First-principles data

## PbGe₃Se₂Te₂ in Cm
r2SCAN results
cell volume per atom: 27.8 Å³/atom

## V₅RuGe₂ in P-4m2
r2SCAN+SOC results
cell volume per atom: 13.2 Å³/atom

## BaPdZn₂Ga in Imm2, at 2 GPa
HSE12s results
electronic density of states near the Fermi level (within about 0.2 eV): 0.460 states/eV per atom

## NaScPb₂O₆ in R3
MACE-MPA-0 (machine-learned potential) results
cell volume per atom: 13.9 Å³/atom

## Ag5Pt in Cmmm
SevenNet-0 (machine-learned potential) results
compression modulus: 108 GPa

## LaRh2In3 in P6/mmm
r2SCAN results
calculated Eg: 0.00 eV

## MgCd₂ZnS₄ in P-42m
LDA results
compression modulus: 70 GPa

## Cs₂HfCl₄Br₂ in C2/m
LDA results
cell volume per atom: 28.8 Å³/atom